Computed values

Task: estimate the BEEF-vdW result for LuPt₂Al (space group Fm-3m).
Answer: density of states N(E) averaged over approximately E_F ± 0.2 eV 0.440 states/eV per atom and mean Fermi velocity ⟨v_F⟩ 8.112 10⁵ m/s

Task: estimate the TPSS result for Ba₃TaSe₆ (space group C2/m).
Answer: theoretical energy gap 0.00 eV

Task: estimate the PBEsol+DMFT result for γ-Nb₄N₃ (space group I4/mmm) (uniaxially strained by -0.75% along [110]).
Answer: largest paramagnetic-state d-shell local moment at long times 0.088 Bohr magnetons, largest unscreened (instantaneous) d-shell local moment 1.630 Bohr magnetons and mass enhancement factor 1.102

Q: What does vdW-DF-C09 give for Zn₆Se₅Te (space group P-3m1) (remark: doubtful: it includes the strain energy of another functional's geometry)?
A: The enthalpy of formation is -0.40 eV/atom.

Q: What does DFT (PBEsol) give for PdCr₂Te₄ (space group C2/m) (remark: not the ground state)?
A: The average nearest-neighbor distance at the 6-coordinate Cr site is 2.694 Å.

Task: estimate the HSE12s result for Hf7TiC2N2 (space group Pmm2).
Answer: theoretical energy gap 0.00 eV

Q: What does hybrid DFT (HSE06) give for La₂Ir₄GaGe₃ (space group P-4m2)?
A: The density of states N(E) averaged over approximately E_F ± 0.2 eV is 0.512 states/eV per atom.

Q: What does DFT (PBEsol) give for CuSb (space group P21/m) (at 4 GPa)?
A: The density of states N(E) averaged over approximately E_F ± 0.2 eV is 0.389 states/eV per atom and the mean Fermi velocity ⟨v_F⟩ is 9.948 10⁵ m/s.

Q: What does PET-OMat-S (machine-learned potential) give for SrCa₂Cu₉ (space group R-3m)?
A: The atomic volume is 16.7 A^3/atom.

Task: estimate the DFT (PBEsol) result for Ca2CoPt3 (space group R-3m) (remark: not the ground state).
Answer: density of states N(E) averaged over approximately E_F ± 0.2 eV 0.907 states/eV per atom, spin polarization P close to the Fermi level -22.86 %, Hill shear modulus 61.65 GPa, VRH-averaged elastic modulus E 159.3 GPa, C11 229.2 GPa and C12 79.16 GPa

Q: What does rev-vdW-DF2 give for HfAuAg4 (space group F-43m)?
A: The theoretical energy gap is 0.00 eV.

Task: estimate the SevenNet-0 (machine-learned potential) result for Zr₆CrAs₂ (space group P-62m) (at 5 GPa).
Answer: atomic volume 19.4 A^3/atom